First-principles data

At the PBE+D4 level, NaAlTe2 (space group I4/mcm) (+4.5% uniaxial strain along [100]) shows an elastic strain energy of 0.707 meV atom⁻¹ and a stress along the uniaxial loading direction (positive for tension) of 0.258 GPa.
At the PET-OMat-S (machine-learned potential) level, orthorhombic Mn5FeSn2 (space group No. 38) (under uniaxial strain of -1% in the [010] direction) shows an elastic strain energy of 0.941 meV atom⁻¹ and a stress along the uniaxial loading direction (positive for tension) of -2.237 GPa.
According to DFT (LDA), marcasite-type OsAs2 (+1% equibiaxial strain in (010)) has an elastic strain energy of 4.222 meV atom⁻¹ and an average in-plane stress (tensile positive) of 3.877 GPa.
According to DFT (LDA), hexagonal GeSb4Te7 (space group P-3m1) (+2% biaxial strain in the (0001) plane) has an elastic strain energy of 5.910 meV atom⁻¹ and an average in-plane stress (tensile positive) of 1.528 GPa.
According to MACE-MPA-0 (machine-learned potential), a sheet of NbCoTe2 (+1% biaxial strain in its plane) has an elastic strain energy of 2.088 meV atom⁻¹ and a mean in-plane 2D stress (positive = tensile) of 1.018 N/m.
According to DFT-PBEsol, cubic MgLu2S4 (space group No. 227) (+2.4% equibiaxial strain in (001)) has an elastic strain energy of 5.851 meV atom⁻¹ and an average in-plane stress (tensile positive) of 1.699 GPa.
At the EAM (force field) level, Fe5Pt3Ni4 (space group Pm) (-1.2% biaxial strain in the (001) plane) shows an elastic strain energy of 3.149 meV atom⁻¹ and an average in-plane stress (tensile positive) of -3.630 GPa.
At the PET-OMAD-S+D3(BJ) (machine-learned potential) level, rhombohedral BiSb7Te12 (space group No. 160) (biaxially strained by +2% in the (0001) plane, cell otherwise fixed) shows an elastic strain energy of 7.107 meV atom⁻¹ and an average in-plane stress (tensile positive) of 1.785 GPa.
At the MACE-MPA-0 (machine-learned potential) level, rhombohedral HgSnCO (space group No. 160) (+5.4% [1-100]/[0001] shear strain) shows an elastic strain energy of 4.810 meV atom⁻¹ and a shearing stress of 1.639 GPa.
According to DFT-r2SCAN, β-trigermanium tetranitride (-1.5% equibiaxial strain in (0001)) (remark: doubtful: it includes the strain energy of another functional's geometry) has an elastic strain energy of 13.61 meV atom⁻¹.
According to EAM (force field), orthorhombic WFe (space group No. 65) (-3.6% equibiaxial strain in (001)) has an elastic strain energy of 62.50 meV atom⁻¹ and an average in-plane stress (tensile positive) of -20.98 GPa.
At the PET-MAD-S 1.6 (machine-learned potential) level, Ga4PAs2Sb (space group Pm) (-3.6% biaxial strain in the (001) plane) shows an elastic strain energy of 27.69 meV atom⁻¹ and an average in-plane stress (tensile positive) of -5.430 GPa.